First-principles data

r²SCAN+rVV10 run on Pb2CGe [#160], [0001] axis strained by +1.5%, remaining dimensions unchanged finished: N(E) within ~0.2 eV of EF = 0.241 states/eV per atom, average Fermi velocity = 5.791 10⁵ m/s
GGA-PBEsol run on CuLuO3 [#221] finished: N(E) within ~0.2 eV of EF = 0.200 states/eV per atom, Hill-averaged shear modulus GH = 85.16 GPa, E_VRH = 224.7 GPa, c11 = 386.8 GPa, c12 = 117.2 GPa, c44 = 62.07 GPa